Simulation summary

cubic Pd3S4 (Fd-3m)
functional: AM05
density of states N(E) averaged over approximately E_F ± 0.4 eV: 0.462 states/eV per atom

rhombohedral LaNiAl4Ge2 (R-3m), neutral missing germanium atom (VGe), vs. pure elements, 32 atoms/cell
functional: PET-OMAD-S (machine-learned potential)
E_f: 1.80 eV

trigonal Mg3AuAg2 (P-3m1)
functional: HISS
density of states N(E) averaged over approximately E_F ± 0.4 eV: 0.225 states/eV per atom

tetragonal PtAuAgZn (P4mm)
functional: PET-MAD-S 1.6 (machine-learned potential)
Hill-averaged shear modulus G_H: 37.73 GPa
aggregate Young's modulus Y (VRH): 102.8 GPa
single-crystal elastic constant C11: 183.5 GPa
single-crystal elastic constant C12: 88.07 GPa
single-crystal elastic constant C13: 108.7 GPa
single-crystal elastic constant C33: 145.9 GPa

PdAu6Cu (P4/mmm), neutral Cu interstitial, 32-atom cell, from the pure elements
functional: DFT-PBEsol
E_f: 2.41 eV

rhombohedral Sc8C3NS3 (R-3m), neutral sulfur interstitial (S(i)), vs. pure elements, 30 atoms/cell
functional: DFT (r2SCAN)
E_f: -4.55 eV

monoclinic TaV5C6 (C2/m), (010) face, 13.3-Å-thick slab
functional: r²SCAN+D3(BJ)
computed electronic band gap: 0.00 eV

Nb2VW9 (Immm)
functional: DFT (r2SCAN)
mean atomic volume: 16.0 Å³/atom

SrCaSi4 (P-3m1)
functional: DFT (r2SCAN)
a: 3.932 Å
c-axis length: 10.04 Å

chalcopyrite AIS, phosphorus dopant on an indium site (PIn), 1-in-8 replacement
functional: DFT-PBEsol
substitution energy E_sub: 2.42 eV

La2GeS5 (Pbam), neutral Li interstitial, 32-atom cell
functional: hybrid DFT (HSE06)
computed energy gap between occupied and unoccupied states: 0.000 eV

tetragonal Ti5Ru4Pd (P4/mmm), (110) face, 8.7-Å-thick slab
functional: hybrid DFT (HSE06)
density of states N(E) averaged over approximately E_F ± 0.2 eV: 0.400 states/eV per atom

orthorhombic PtPd8Sn2 (Immm), (001) face, 5.9-Å-thick slab
functional: hybrid DFT (HSE06)
remark: doubtful: it includes the strain energy of another functional's geometry
E_surf: 1.42 J m⁻²

trigonal MgAuP (P3m1), (11-20) face, 4.1-Å-thick slab
functional: HISS+SOC
computed electronic band gap: 1.71 eV

monoclinic In2Al6As6BiSb (Cm)
functional: DFT-PBEsol
formation enthalpy: -0.22 eV/atom

HfZrCTe (P63mc), I substituting for Te, 1 in 8
functional: hybrid DFT (HSE06)
remark: doubtful
substitution energy E_sub: 1.20 eV

tetragonal ordered Hf0.5Zr0.5In0.5Al0.5 (P4mm), neutral indium antisite on the aluminum site (InAl), vs. pure elements, 32 atoms/cell
functional: PET-OMat-S (machine-learned potential)
E_f: 0.57 eV

trigonal Ag2Al7 (P-31m), (11-20) face, 5.1-Å-thick slab
functional: optB88-vdW
remark: doubtful
density of states N(E) averaged over approximately E_F ± 0.2 eV: 0.301 states/eV per atom

monoclinic MoReS3Te (Pm)
functional: vdW-DF2
remark: doubtful: it includes the strain energy of another functional's geometry
formation enthalpy: -0.34 eV/atom

tetragonal ordered BaSe0.75Te0.25 (I4/mmm)
functional: GLLB-SC
remark: doubtful
CBM effective mass: 0.42 m₀

monoclinic K4IrO4 (C2/m)
functional: r²SCAN+D3(BJ)
largest single-site spin moment (m_max): 1.357 Bohr magnetons

CaAuZn2, (010)-oriented film, thickness ≈ 10 Å, indices referred to the ordered cell
functional: BEEF-vdW
electron work function: 3.08 eV

orthorhombic ordered Sr2Ta0.5Nb1.5O7 (Amm2)
functional: DFT-PBEsol
remark: doubtful
directional harmonic mean hole mass ⟨1/m_h*⟩⁻¹: 2.910 m₀

monoclinic Sc2Ir3Rh3B4 (P2/m), gold dopant on a rhodium site (AuRh) (site 1 of 3), 1-in-6 replacement
functional: DFT-PBEsol
substitution energy E_sub: 1.67 eV

scheelite-type strontium molybdate(VI) (I41/a), scandium dopant on a strontium site (ScSr), 1-in-4 replacement
functional: hybrid DFT (HSE06)
computed largest energy gap near the Fermi level: 3.278 eV
computed energy gap between occupied and unoccupied states: 0.390 eV
net spin magnetic moment per cell: 1 Bohr magnetons
largest single-site spin moment (m_max): 0.477 Bohr magnetons

orthorhombic Al25Te2P27 (Imm2), middle pair
functional: SevenNet-l3i5 (machine-learned potential)
remark: doubtful
E_int of the pair (< 0 for attraction): -0.051 eV

Sc2PSb (P4/mmm)
functional: hybrid DFT (HSE06)
computed electronic band gap: 0.00 eV

MgSnSb2 (I-42d)
functional: DFT-PBEsol
formation enthalpy: -0.10 eV/atom

monoclinic Mg3Au2In4 (C2/m)
functional: hybrid DFT (HSE06)
mean atomic volume: 22.7 Å³/atom

trigonal RbScGeCl6 (P312), (11-20) face, 13.3-Å-thick slab
functional: DFT-PBEsol
ionization potential: 6.46 eV

tetragonal FePt4 (I4/m)
functional: SevenNet-l3i5 (machine-learned potential)
frequency of the lowest Γ-point optical mode (negative values denote imaginary frequencies): 58.09 1/cm

HfSeH2 (R-3m), sheet, 3 layers
functional: r²SCAN+D3(BJ)
CBM effective mass: 0.65 m₀